DFT results

CsSrBi (space group P4/nmm), at 3 GPa | HSE06 | calculated smallest valence-to-conduction band gap at the same k-point: 1.724 eV | shear modulus (VRH average): 5.99 GPa | modulus of elasticity (Hill average): 16.69 GPa | C11: 39.22 GPa | C12: 16.16 GPa | C13: 20.67 GPa
LiAgB2S4 (space group I-4), +2.25% shear, axes [110] and [001] | HSE06 | calculated smallest valence-to-conduction band gap at the same k-point: 3.461 eV | strain energy per atom: 1.277 meV/atom | shear stress component: 1.172 GPa